compound, case, method, result
gaseous RuO2(OH)2⁻, "doublet, anion of: dihydroxodioxoruthenium", ωB97X-D3(BJ), distance from the Ru centre to the nearest ligand O atom 1.704 Å; longest centre–ligand distance r_max(Ru–O) 1.945 Å; minimum O-Ru-O angle 82 degrees; ∠(O–Ru–O)_max 118 degrees
gaseous RuO(OH)2⁻, "doublet, anion of: dihydroxooxoruthenium", ωB97X-D3(BJ), distance from the Ru centre to the nearest ligand O atom 1.673 Å; longest centre–ligand distance r_max(Ru–O) 1.922 Å; minimum O-Ru-O angle 117 degrees; ∠(O–Ru–O)_max 121 degrees
gaseous Ru(mmp)3, mmp: 1-methoxy-2-methyl-2-propoxo, PBE0-D3(BJ), "r_min(Ru–O), centre to ligand 1.933 Å; longest center-to-ligand Ru-O distance 2.219 Å; intrinsic atomic orbital charge on the central Ru 1.15 e; Bader charge of the central Ru atom 1.55 e"
gaseous Ru(OMe)3⁺, "triplet, cation of: trimethoxoruthenium", ωB97X-D3(BJ), distance from the Ru centre to the nearest ligand O atom 1.768 Å; longest centre–ligand distance r_max(Ru–O) 1.780 Å; minimum O-Ru-O angle 117 degrees; ∠(O–Ru–O)_max 126 degrees
gaseous Ru(acac)3, acac: acetylacetonato, PBE0-D3(BJ), "r_min(Ru–O), centre to ligand 1.992 Å; longest center-to-ligand Ru-O distance 2.015 Å; intrinsic atomic orbital charge on the central Ru 1.28 e; Bader charge of the central Ru atom 1.72 e"
gaseous RuO3⁻, "doublet, anion of: ruthenium trioxide", ωB97X-D3(BJ), distance from the Ru centre to the nearest ligand O atom 1.680 Å; longest centre–ligand distance r_max(Ru–O) 1.716 Å; minimum O-Ru-O angle 112 degrees; ∠(O–Ru–O)_max 124 degrees
gaseous Ru(OAc)3⁺, "triplet, cation of: tris(acetato)ruthenium", ωB97X-D3(BJ), distance from the Ru centre to the nearest ligand O atom 1.957 Å; longest centre–ligand distance r_max(Ru–O) 2.058 Å; minimum O-Ru-O angle 65 degrees; ∠(O–Ru–O)_max 166 degrees
gaseous RuO2(OH)2⁺, "doublet, cation of: dihydroxodioxoruthenium", ωB97X-D3(BJ), distance from the Ru centre to the nearest ligand O atom 1.615 Å; longest centre–ligand distance r_max(Ru–O) 1.794 Å; minimum O-Ru-O angle 103 degrees; ∠(O–Ru–O)_max 116 degrees